P on In's site in bixbyite In2O3 (Ia-3) (C2-symmetric In site, charge +2) was studied in DFT-r2SCAN, where its off-centre shift of phosphorus relative to the lattice site equals 0.44 Å.